## amorphous SiO2 with 4.1 OH per nm², reaction O-H* + Ru(cymene)(chd) → O-Ru(cymene)(chd·H)* (Ru(cymene)(chd) = (1,3-cyclohexadiene)(p-cymene)ruthenium) at a full inhibitor layer of bis(dimethylamino)dimethylsilane (bound by SiMe2(NMe2)2 + H* → SiC4H12N* + C2H7N; 2.1 per nm²), 1.45 nm² cell, gas at 10 Pa
transition-state theory on rev-vdW-DF2//r²SCAN+rVV10 results
remark: not checked against measurements; an unconfirmed saddle; one patch of a glass that a learned potential made; the slab has a lower form; with estimated vibrations
activation energy for reaction out of the adsorbed state from the Arrhenius equation at 250 °C: 1.90 eV
log10 of the first-order rate constant for reaction of the adsorbed species, in s⁻¹, at 250 °C: -6.3
log10 of the reverse rate constant in s⁻¹ at 250 °C: 11.6
log10(r_fwd / s⁻¹) per site at 250 °C, reverse reaction neglected: -15.2